First-principles data

Ag2CuAl2 (#44), (010) facet, 7.5 Å film; HSE06; calculated band gap: 0.00 eV
CoCu7 (#11); MEAM (force field) (remark: without LO-TO splitting); highest optical phonon frequency at Γ: 237 cm-1